Ca3MgIn [Cmcm, orthorhombic] by mBEEF => D(E) averaged from about 0.2 eV below to about 0.2 eV above EF 0.504 states/eV per atom
PuIn3 [Pm-3m, cubic], neutral In vacancy (VIn), 32-atom simulation cell by DFT (r2SCAN) => D(E) averaged from about 0.4 eV below to about 0.4 eV above EF 0.975 states/eV per atom, net spin magnetic moment per cell 0.000 μB, maximum local spin moment 5.429 μB
SrCa2YSe4 [P2/m, monoclinic], neutral Sr interstitial (Sr(i)), 32 atoms per supercell, pure elements as reference by hybrid DFT (HSE06) (remark: doubtful: it includes the strain energy of another functional's geometry) => defect formation enthalpy ΔHf 4.69 eV
K4CdBr6 [R-3c, rhombohedral], neutral K interstitial (K(i)), 44 atoms per supercell, pure elements as reference by hybrid DFT (HSE06) (remark: doubtful: it includes the strain energy of another functional's geometry) => defect formation enthalpy ΔHf 0.35 eV